DFT results

Formula  Symmetry  Case  experiment  Method  Remark  Result
C₄H₁₂Si  Pnma, no. 62  pressure: 2 GPa  -  rVV10  -  CBM effective mass 0.57 m₀
K₃BSb₂  C2/c, no. 15  -  -  r2SCAN meta-GGA  -  directionally averaged hole effective mass (harmonic mean) 0.670 m₀
tin dioxide (SnO₂)  P6₃/mmc, no. 194  -  SnO2 (tetragonal): band gap 3.6 eV (bulk value)  DFT-LDA  -  theoretical energy gap 1.52 eV
keatite (SiO2)  P43212  +1.5% uniaxial strain along [001], other dimensions held  -  CHGNet 0.3.0 (machine-learned potential)  -  strain energy 0.888 meV atom⁻¹; uniaxial stress σ (positive in tension) 1.399 GPa
LaPdCuZn  R3m  -1% biaxial strain in the (0001) plane  -  r2SCAN meta-GGA  -  mean atomic volume 19.9 Å³ per atom
ordered GeSe₀.₂₅Te₀.₇₅  Pm, no. 6  pressure: 4 GPa  -  evGW0@r2SCAN  doubtful: the gap is so narrow that the bands may be crossed or inverted  theoretical energy gap 0.12 eV
PtPd₂Au  P4/mmm, no. 123  -  -  EAM (force field)  -  mean atomic volume 15.3 Å³ per atom
La₂MnZnAs₂S₂  P4̄m2, no. 115  (100) plane strained biaxially by -0.5%  -  r2SCAN meta-GGA  -  net magnetization 0.00 μB per atom
Hf₂GeSi₂  P4/mbm, no. 127  -  -  WC  -  theoretical energy gap 0.00 eV
ordered Zr₀.₅Ti₂.₅GaO  Amm2, no. 38  constrained to the Hf₅ZrGa₂O₂ lattice  -  HSE06 hybrid DFT  -  theoretical energy gap 0.00 eV
Y₅ScNi₂Zn₄  C2/m, no. 12  (001) plane strained biaxially by +2%  -  DFT (PBEsol)  -  DOS within ~0.4 eV of EF 0.724 states/eV per atom; strain energy 6.523 meV atom⁻¹; avg. in-plane stress (+ = tension) 2.604 GPa
Pt₂Au₃  I4/mmm, no. 139  -  -  DFT (PBEsol)  -  mean atomic volume 16.2 Å³ per atom